Computed values

According to r2SCAN, MgBiAsO₄ in Cm, no. 8 (remark: doubtful: the cell and its end members may not have kept one structure) has a mixing energy relative to MgBi₂O₄ and MgAs₂O₄ in the C2/m structure of 35.38 meV per atom.